Calculated properties

## Ag2 Ir1 Mn3 in Pm, #6
CHGNet 0.3.0 (machine-learned potential) results
remark: doubtful
mean atomic volume: 15.3 Å3/atom

## Ge1 La1 Nb1 O6 in P-31c, #163
HSE results
remark: doubtful
hole effective mass mh* harmonically averaged over directions: 1.808 m0